Simulation summary

CoMo3 (Immm) by LDA -> total magnetic moment per atom 0.26 μB/atom
Cr-Ni-Pd compound CrNi2Pd (P4/mmm) by r²SCAN -> total magnetic moment per atom 0.57 μB/atom
Ba2LaRuO6 (P-1), at 8 GPa by AM05 (remark: not the ground state) -> total magnetic moment per atom 0.30 μB/atom
V-Cu compound VCu7 (Fm-3m) by HISS -> total magnetic moment per atom 0.36 μB/atom
Fe2PdPtNi4B4 (Amm2) by r2SCAN+rVV10 -> total magnetic moment per atom 0.47 μB/atom
cobalt palladium copper nitride (CoPdCu2N) (P4/mmm), -4.5% biaxial strain in the (001) plane by AM05 -> total magnetic moment per atom 0.30 μB/atom
Ti2Au4Ni2B (I4/mmm) by LDA -> total magnetic moment per atom 0.06 μB/atom
FePtNi10 (C2/m), -1.6% uniaxial strain along [010] by r²SCAN -> total magnetic moment per atom 0.90 μB/atom
CaMn2NAs (Cmcm) by HSE (remark: doubtful: it relaxed to a cell whose proportions differ from the given one's by over 8%) -> total magnetic moment per atom 0.00 μB/atom
CrMn2Ni (P4/mmm), -0.75% uniaxial strain along [100] by LDA (remark: doubtful) -> total magnetic moment per atom 1.14 μB/atom
Co-Ag-Ga compound Co2AgGa2 (P-3m1) by r²SCAN -> total magnetic moment per atom 0.54 μB/atom
Co-Mn compound CoMn (Pm-3m) by HSE -> total magnetic moment per atom 2.86 μB/atom